We ran r²SCAN ΔSCF on r²SCAN+rVV10 geometries on a C atom (in a molecule with no bond to the surface; bonded to H, 2 C and Hf; one of 10 alike) of intact adsorbed HfCp2Cl2 on (101)-oriented α-cristobalite SiO2 with a single-silanol surface concentration of 4.9 × 10¹⁴ cm⁻² (coverage 0.61 per nm²) (remark: not checked against measurements) and found that its core-level C 1s binding-energy shift (relative to C bonded to H, 2 C and Hf in gaseous HfCp2Cl2) is -0.03 eV, its initial-state part of the C 1s shift (relative to C bonded to H, 2 C and Hf in gaseous HfCp2Cl2) is 0.48 eV and its final-state (screening) part of the C 1s shift (relative to C bonded to H, 2 C and Hf in gaseous HfCp2Cl2) is -0.51 eV.
When a C atom (bonded to H and 2 C; one of 3 alike) of intact adsorbed pyridine on amorphous HfO2 with 6.7 F per nm² (coverage 0.84 per nm²) is calculated with r²SCAN ΔSCF on r²SCAN+rVV10 geometries (remark: not checked against measurements; one small patch, and a learned potential made the glass; the surface is metastable, as it has a lower form), the core-level C 1s binding-energy shift (relative to C bonded to H and 2 C in gaseous pyridine, a mean over 3 such atoms) is 0.09 eV, the initial-state part of the C 1s shift (relative to C bonded to H and 2 C in gaseous pyridine, a mean over 3 such atoms) is 1.26 eV and the final-state (screening) part of the C 1s shift (relative to C bonded to H and 2 C in gaseous pyridine, a mean over 3 such atoms) is -1.17 eV.